Calculated properties

compound  symmetry  method  result
Na2PbHfTe4  P2/m, #10  r2SCAN+rVV10  m_h at 5° to the (100) plane normal 0.25 m_0; m_h* along b 0.69 m_0; effective hole mass along a direction tilted 5° from the c axis 1.8 m_0
V6Au  R-3, #148  DFT (r2SCAN)  ω_p 3.02 eV; Fermi velocity v_F (rms) 2.41 ×10⁵ m/s; ρ_0 × λ 14.6 ×10⁻¹⁶ Ω m²; minimum unscreened plasma frequency 2.83 eV; highest plasma frequency ω_p in any direction 3.11 eV; resistivity–mean free path product along the best axis 14.1 ×10⁻¹⁶ Ω m²